DFT results

| Crystal | Symmetry | System | Theory | Result |
|---|---|---|---|---|
| ThIr2H2 | P6/mmm | (10-10) surface | r2SCAN+rVV10 | work function 4.28 eV |
| Sr2AlNbO6 | Fm-3m | - | r²SCAN | volume 11.8 Å³/atom |